Simulation summary

## SrCo2GeO6 [P-1]
r²SCAN+U results
formation enthalpy: -1.9 eV per atom

## CoPb [P4/nmm]
r²SCAN results
formation enthalpy: 0.3 eV per atom

## AuGeAs [Cc], no spin
r²SCAN+rVV10 results
formation enthalpy: -0.1 eV per atom

## K4BN2Cl [P-1]
r²SCAN results
formation enthalpy: -0.9 eV per atom

## TiGa3Si2 [Pmm2]
r²SCAN results
formation enthalpy: -0.2 eV per atom

## ScInSb2 [Pm]
r²SCAN+rVV10 results
formation enthalpy: -0.6 eV per atom

## Ru2WO6 [P2_1/c]
r²SCAN+U results
formation enthalpy: -1.5 eV per atom

## FeCN3H6S2 [C2/m]
r²SCAN+rVV10 results
formation enthalpy: -0.4 eV per atom